Calculated properties

Formula; Case; Method; Remark; A_iso(⁶⁹Ga) [MHz]; ⁶⁹Ga anisotropic hyperfine parameter b (A∥ = a + 2b) [MHz]
wurtzite gallium nitride; Mn–vacancy defect pair (MnGa–VN), charge +1, spin 2, about Cs symmetry, nucleus: Ga with 4 N at 1.93 to 1.98 Å, 3.12 Å from the atom with the most spin, mean of 2 alike; DD-PBE0 on HSE06 geometries; the isotropic part lacks core polarization; 9.03; 0.63